[PW91] Li8VO6 [R-3], +1.5% biaxial strain in the (0001) plane (remark: doubtful: the average over energy may be far from the value at the Fermi level itself, and can even change the other way): N(E) within ~0.4 eV of E_F = 0.241 states/eV per atom
[rev-vdW-DF2] Zr2SeTe3 [P3m1], on the lattice of Mo2SeTe3: N(E) within ~0.4 eV of E_F = 0.880 states/eV per atom
[PBE+D3(BJ)] HfVSe4 [P-3m1, #164]: N(E) within ~0.4 eV of E_F = 0.463 states/eV per atom, near-E_F spin polarization = 59.10 %, highest spin moment of any atom = 1.222 μB
[r2SCAN] Nb8C5N [Cmmm, #65], under biaxial strain of -1.5% in the (010) plane: N(E) within ~0.4 eV of E_F = 0.385 states/eV per atom
[LDA] alpha-SnO: N(E) within ~0.4 eV of E_F = 0.060 states/eV per atom
[GFN1-xTB (tight binding)] NbW2MoSe8 [Pmm2, #25], [001] axis strained uniaxially by -1.5%: N(E) within ~0.4 eV of E_F = 0.304 states/eV per atom, ΔE vs. the undeformed cell = 1.855 meV atom⁻¹, uniaxial stress σ (positive in tension) = -2.167 GPa
[rev-vdW-DF2] Pb3P2As4Cl4 [P3m1, #156], P = 6 GPa (remark: doubtful): N(E) within ~0.4 eV of E_F = 0.214 states/eV per atom
[r2SCAN] TaNbO4 [Pmmm, #47], [010] axis strained uniaxially by -0.5%: N(E) within ~0.4 eV of E_F = 0.394 states/eV per atom, ΔE vs. the undeformed cell = 0.552 meV atom⁻¹, uniaxial stress σ (positive in tension) = -2.413 GPa
[optB88-vdW] ZrTi6PtSi8 [Pm]: N(E) within ~0.4 eV of E_F = 0.522 states/eV per atom
[PBEsol] HfTi3Si8 [C222, #21]: N(E) within ~0.4 eV of E_F = 0.335 states/eV per atom
[PBE] W3ReS6Se2 [P3m1, #156]: N(E) within ~0.4 eV of E_F = 0.207 states/eV per atom
[PBEsol] MgNi4S6 [R-3]: N(E) within ~0.4 eV of E_F = 0.587 states/eV per atom, Hill shear modulus = 37.38 GPa, polycrystalline Young's modulus (Hill) = 101.9 GPa, elastic constant C11 = 171.7 GPa, elastic constant C12 = 93.20 GPa, elastic constant C13 = 99.61 GPa